DFT results

| Crystal | Symmetry | Case | experiment | Functional | Result |
|---|---|---|---|---|---|
| PH3S | P-1 | - | - | r2SCAN+rVV10 | total magnetic moment per atom 0.00 μB per atom |
| SrCoH3 | Pm-3m, no. 221 | double counting: fixed, kelvin: 600 | - | PBEsol+DMFT at 600 K with a fixed double counting, paramagnetic | DMFT-calculated electronic gap of the paramagnet 0.3 eV; largest screened local moment along one axis from paramagnetic DMFT 1.4 μB; largest equal-time local moment ⟨m_z²⟩^(1/2) from dynamical mean-field theory (DMFT) 1.67 μB |
| CABB | Fm-3m, no. 225 | - | - | PBE | formation energy -1.15 eV/atom |
| NaSmO2 | Cccm | - | - | HSE06 | atomic volume 14.7 Å^3/atom |
| La2MnH7 | P3m1, no. 156 | - | - | PBE | ρ 4.41 g/cc; energy above the lowest-energy combination of other phases 39 meV/atom; cohesive energy 3.25 eV/atom |
| Rb2FeGaO4 | Pc | - | - | r2SCAN+U | total magnetic moment per atom 0.00 μB per atom |
| AlAsO4 | Pbcn | - | AlAsO4 (trigonal, P3121): density 3.36 g/cm³ (293 K, X-ray density) | r²SCAN | ρ 5.30 g/cc; energy above the lowest-energy combination of other phases 144 meV/atom; cohesive energy 5.00 eV/atom |
| Cs6V2Br5F7 | P4/mmm | bands: r2scan | - | r²SCAN | W (frontier d-orbital bandwidth) 1.22 eV; largest hopping integral in the frontier d bands 0.193 eV; frontier d-level spread 0.17 eV |
| YCoGeH2 | P-6m2, no. 187 | - | - | r2SCAN+rVV10 | formation energy -0.56 eV/atom |
| tetragonal silver indium diselenide | - | - | band gap 1.18 eV | HSE06 | computed band gap 0.96 eV |
| LuIr3 | Pm-3m | - | - | PBE | shear modulus G 103.5 GPa; E 269 GPa |
| LiAgAs2S4 | P1 | - | - | HSE06, on r2SCAN's cells | rate of change of the HSE06 band gap with pressure -134.0 meV per GPa |
| IOCl5 | Cm | - | - | r2SCAN+D4 | computed band gap 2.36 eV |
| CaAuF7 | P-1, no. 2 | species: F2 | - | PBE | decomposition energy per F2 released 1.00 eV per molecule; mass loss as F2 in the first decomposition step 10.3 % |
| lithium fluoroborate | Cc, no. 9 | - | - | DD-r2SCANH | computed band gap 15.87 eV |
| Cs4Ag2F11 | P4mm | - | - | r²SCAN | computed band gap 0.13 eV |
| Ni2ZnAl | Fm-3m, no. 225 | - | - | r²SCAN | total magnetic moment per atom 0.00 μB per atom |
| RbCu2Cl3 | Cmcm, no. 63 | - | - | r2SCAN+rVV10 | atomic volume 23.6 Å^3/atom |
| lithium tetrasilicate | C2, no. 5 | - | - | r²SCAN | total magnetic moment per atom 0.00 μB per atom |
| NaNbMo2Se3 | P21/m, no. 11 | - | - | r²SCAN | formation energy -0.77 eV/atom |
| CsTi2BrCl4 | Cmmm, no. 65 | - | - | r2SCAN+U+rVV10 | formation energy -1.88 eV/atom |
| KNa3FeO3 | Cmc21 | - | - | r²SCAN | ρ 2.42 g/cc; energy above the lowest-energy combination of other phases 49 meV/atom; cohesive energy 3.59 eV/atom |
| NaAg2F3 | R-3m | - | - | r²SCAN | computed band gap 0.63 eV |
| ZrMnSi | P-62m | - | - | r²SCAN | total magnetic moment per atom 0.89 μB per atom |
| Sc(OH)2Br | P21/c, no. 14 | - | - | r2SCAN+rVV10 | atomic volume 14.8 Å^3/atom |
| TlAlSBr2 | P212121 | - | - | HSE06 | computed E_g (direct) 4.21 eV |
| V4C2N | P2/c, no. 13 | - | - | r²SCAN | ρ 5.82 g/cc; cohesive energy 6.34 eV/atom; N(E_F) 0.62 per eV per atom |
| TiFeCoSi | P4/nmm, no. 129 | - | - | r²SCAN | formation energy -0.58 eV/atom |
| BaIr2Se4 | P2/m, no. 10 | - | - | r2SCAN+rVV10 | ρ 7.96 g/cc; energy above the lowest-energy combination of other phases 131 meV/atom; cohesive energy 4.82 eV/atom |
| NdBi2O4Cl | P4/mmm, no. 123 | - | - | r2SCAN+rVV10 | shear modulus G 39 GPa; E 100 GPa |
| orthorhombic calcium chloride(210) surface | Pnnm, no. 58 | - | - | r²SCAN | surface energy γ 0.31 J/m2 |
| ZnBeSiO4 | I212121 | - | - | HSE06 | computed band gap 6.05 eV |